DFT results

CCdSeZr (space group P3m1), +1% uniaxial strain along [0001] | SevenNet-l3i5 (machine-learned potential) (remark: without LO-TO splitting) | highest Γ-point phonon frequency 652 1/cm
K2O6SbTa (space group P4/mmm) | revTPSS | electron band mass 0.24 m_e
K2NiF4-type dirubidium manganese tetrafluoride, +1.5% biaxial strain in the (001) plane | DFT-PBEsol | volume 17.7 Å³/atom
Pb6S2Se3Te (space group P2) | PET-OMat-S (machine-learned potential) | volume 30.2 Å³/atom
hieratite (potassium silicofluoride) | DFT-r2SCAN | min. optical phonon freq. at Γ (imag. as negative) 68.86 1/cm | direction-averaged optical dielectric constant 1.863 | directionally averaged long-wavelength refractive index 1.365 | birefringence (ne − no) 0.000; vs expt.: refractive index = 1.3391 (I1_1 type, at 589 nm)
CuIn2Sn2 (space group C2/c), -1.5% uniaxial strain along [010] | DFT-PBEsol (remark: doubtful) | average transverse strain 0.227 %
AuBi (space group P3m1) | PET-OMAD-S (machine-learned potential) | ΔHf 0.14 eV per atom
CdPb3S2Te2 (space group P4/mmm) | DFT-PBE | density ρ 7.286 g/cm3 | average nearest-neighbor distance 3.083 Å | lattice constant a 4.363 Å | cell length c 12.61 Å | average Cd-site bond length (4 nearest neighbors) 3.082 Å